First-principles data

Calculations on a freestanding (11-20)-oriented film of wurtzite GaN (P63mc, 10 cation layers thick) (with 4 H2O taken up on each face per 29 Å² cell) with r2SCAN+rVV10 (remark: not checked against measurements) yield a mean Bader charge of the cations in cation layer 1, counted inward from the surface and averaged over the two faces of 1.82 e, a mean Bader charge of the cations in cation layer 2, counted inward from the surface and averaged over the two faces of 1.70 e, a mean Bader charge of the cations in cation layer 3, counted inward from the surface and averaged over the two faces of 1.63 e, a mean Bader charge of the cations in cation layer 4, counted inward from the surface and averaged over the two faces of 1.62 e and a mean Bader charge of the cations in cation layer 5, counted inward from the surface and averaged over the two faces of 1.62 e.

With r2SCAN+rVV10, we obtain for a vacuum-separated ZrO2 (101) slab containing 12 cation planes and constructed from the non-centrosymmetric orthorhombic structure (space group Pca2_1) (polar axis c, with 1 × (F⁻ added on the positive face and O replaced by F on the negative face) per 37 Å² cell) (remark: not checked against measurements) an average Bader charge per cation in cation layer 1 from the P+ surface of 2.63 e, an average Bader charge per cation in cation layer 2 from the P+ surface of 2.67 e, an average Bader charge per cation in cation layer 3 from the P+ surface of 2.68 e, an average Bader charge per cation in cation layer 4 from the P+ surface of 2.68 e, an average Bader charge per cation in cation layer 5 from the P+ surface of 2.68 e and an average Bader charge per cation in cation layer 6 from the P+ surface of 2.68 e.

Calculations on a substrate-free HfO2 film 6 cation layers thick, cut parallel to the (110) plane of the tetragonal P42/nmc crystal (indexed on a 3.6 × 3.6 × 5.2 Å cell, with 1 × (3 O replaced by 2 N) on each face per 26 Å² cell) with r2SCAN+rVV10 (remark: not checked against measurements; it may have no barrier to the lower form; only metastable) yield a mean Bader charge of the cations in cation layer 1, counted inward from the surface and averaged over the two faces of 2.46 e, a mean Bader charge of the cations in cation layer 2, counted inward from the surface and averaged over the two faces of 2.58 e and a mean Bader charge of the cations in cation layer 3, counted inward from the surface and averaged over the two faces of 2.66 e.

Calculations on a freestanding (10-10)-oriented film of wurtzite ZnO (P63mc, 6 cation layers thick) (2×1 cell, with 1 H2O taken up on each face per 34 Å² cell) with r2SCAN+rVV10 (remark: not checked against measurements) yield a mean Bader charge of the cations in cation layer 1, counted inward from the surface and averaged over the two faces of 1.27 e, a mean Bader charge of the cations in cation layer 2, counted inward from the surface and averaged over the two faces of 1.27 e and a mean Bader charge of the cations in cation layer 3, counted inward from the surface and averaged over the two faces of 1.27 e.

With r2SCAN+rVV10, we obtain for a substrate-free Hf0.5Zr0.5O2 film 4 cation layers thick, cut parallel to the (100) plane of the tetragonal P42/nmc crystal (indexed on a 3.6 × 3.6 × 5.2 Å cell, Hf and Zr in alternate planes, bare) (remark: not checked against measurements; the film left that phase as it relaxed, and what it became depends on the search) a mean Bader charge of the cations in cation layer 1, counted inward from the surface and averaged over the two faces of 2.61 e and a mean Bader charge of the cations in cation layer 2, counted inward from the surface and averaged over the two faces of 2.63 e.

Calculations on a freestanding (110)-oriented cubic fluorite CeO2 (Fm-3m) film 4 cation layers thick (bare) with r2SCAN+rVV10 (remark: not checked against measurements) yield a mean Bader charge of the cations in cation layer 1, counted inward from the surface and averaged over the two faces of 2.31 e and a mean Bader charge of the cations in cation layer 2, counted inward from the surface and averaged over the two faces of 2.38 e.

With r2SCAN+rVV10, we obtain for a free-standing (111)-cut slab of Pbca TiO2 (brookite) containing 5 layers of metal atoms (indexed on a 9.2 × 5.4 × 5.1 Å cell, bare) (remark: not checked against measurements) a mean Bader charge of the cations in cation layer 1, counted inward from the surface and averaged over the two faces of 2.29 e, a mean Bader charge of the cations in cation layer 2, counted inward from the surface and averaged over the two faces of 2.34 e and a mean Bader charge of the cations in cation layer 3, counted inward from the surface and averaged over the two faces of 2.35 e.

Calculations on a free-standing (001) film of 6 cation layers cut from θ (C2/m) Al2O3 (indexed on a 11.8 × 2.9 × 5.6 Å cell, 2×1 cell, with 1 NH3 taken up on each face per 34 Å² cell) with r2SCAN+rVV10 (remark: not checked against measurements) yield a mean Bader charge of the cations in cation layer 1, counted inward from the surface and averaged over the two faces of 2.49 e, a mean Bader charge of the cations in cation layer 2, counted inward from the surface and averaged over the two faces of 2.50 e and a mean Bader charge of the cations in cation layer 3, counted inward from the surface and averaged over the two faces of 2.50 e.

Calculations on a free-standing (010) film of 10 cation layers cut from β (C2/m) Ga2O3 (indexed on a 12.2 × 3.0 × 5.8 Å cell, with 2 H2O taken up on each face per 69 Å² cell) with r2SCAN+rVV10 (remark: not checked against measurements) yield a mean Bader charge of the cations in cation layer 1, counted inward from the surface and averaged over the two faces of 1.91 e, a mean Bader charge of the cations in cation layer 2, counted inward from the surface and averaged over the two faces of 1.92 e, a mean Bader charge of the cations in cation layer 3, counted inward from the surface and averaged over the two faces of 1.96 e, a mean Bader charge of the cations in cation layer 4, counted inward from the surface and averaged over the two faces of 1.95 e and a mean Bader charge of the cations in cation layer 5, counted inward from the surface and averaged over the two faces of 1.96 e.

Calculations on a free-standing (10-10) film of 3 cation layers cut from hexagonal (P-3m1) La2O3 (indexed on a 3.9 × 3.9 × 6.1 Å cell, bare) with r2SCAN+rVV10 (remark: not checked against measurements) yield a mean Bader charge of the cations in cation layer 1, counted inward from the surface and averaged over the two faces of 2.05 e and a mean Bader charge of the cations in cation layer 2, counted inward from the surface and averaged over the two faces of 2.08 e.